Crystal  Symmetry  Method  Calculated density [g/cc]  Cohesion energy [eV/atom]
Cu₂BaS₂  P3̄m1  r2SCAN  5.44  4.18